Calculated properties

Task: estimate the PET-OMAD-S (machine-learned potential) result for Ga2Mo2C [P6_3/mmc].
Answer: V/N 14.2 A^3/atom

Task: estimate the r²SCAN+SOC result for NbYN2 [P6_3/mmc].
Answer: formation enthalpy -1.66 eV atom⁻¹

Task: estimate the r²SCAN result for Pb2CdS2Se [P-3m1] (at 1 GPa).
Answer: lattice parameter a 4.124 Å, c-axis lattice parameter 10.14 Å, ρ_calc 7.450 g cm⁻³, average nearest-neighbour interatomic distance 2.882 Å, minimum distance from Cd to its nearest neighbors 2.779 Å and maximum first-shell bond length around cadmium 2.779 Å

Q: What does LDA give for ordered Ga0.25In0.75As0.5P0.25Sb0.25 [Cm]?
A: The computed E_gap is 0.00 eV.

Task: estimate the MACE-MPA-0 (machine-learned potential) result for VNaI3 [P6_3/mmc] (remark: not the ground state).
Answer: V/N 37.8 A^3/atom

Task: estimate the HSE06 result for Ga3Cu3SiSe8 [P-4].
Answer: frequency of the lowest Γ-point optical mode (negative values denote imaginary frequencies) 58.22 1/cm

Q: What does HSE06 give for MnCoPtNi [Pmmm]?
A: The near-Fermi-level density of states (DOS, window half-width ≈ 0.2 eV) is 0.257 states/eV per atom, the spin polarization near EF is -37.83 %, the Hill-averaged shear modulus GH is 68.35 GPa, the Young's modulus (Voigt–Reuss–Hill average) is 177.6 GPa, the largest single-site spin moment (m_max) is 4.223 Bohr magnetons and the isotropic Poisson ratio (VRH) is 0.299.

Task: estimate the mBEEF result for MoZr2N [Immm].
Answer: formation enthalpy -0.68 eV atom⁻¹

Q: What does r²SCAN give for Ag2HgO4 [I41/a] (remark: doubtful: two programs disagree under PBEsol)?
A: The conduction-band effective mass is 2.32 mₑ.

Q: What does HSE06 give for B4 MgSe (+0.75% axial strain in the [1-100] direction)?
A: The computed E_gap is 3.61 eV.
In the lab, unstrained MgSe (zinc blende, F-43m) shows a band gap of 4.05 eV (300 K).

Task: estimate the HISS+SOC result for RuIrCaGe2 [I-4m2].
Answer: near-Fermi-level density of states (DOS, window half-width ≈ 0.2 eV) 0.333 states/eV per atom

Q: What does MS2 give for Pb2ZnZr [P4/mmm] (under 1.5 GPa pressure)?
A: The computed E_gap is 0.00 eV.

Q: What does r²SCAN+rVV10 give for Ru3CoMo4W2 [Amm2]?
A: The net magnetization is 0.29 Bohr magnetons per atom.

Task: estimate the PET-OMat-S+D3(BJ) (machine-learned potential) result for In3AlAs4 [R3m] (+2.4% uniaxial strain along [11-20], other dimensions held) (remark: without LO-TO splitting).
Answer: ω_max(Γ) 346 1/cm

Q: What does r²SCAN+D3(BJ) give for ScYNa2Se3S [Pm] (remark: doubtful)?
A: The conduction-band effective mass is 0.66 mₑ.

Task: estimate the HSE06 result for Al4RhIr [C2/m] (remark: without LO-TO splitting).
Answer: ω_max(Γ) 445 1/cm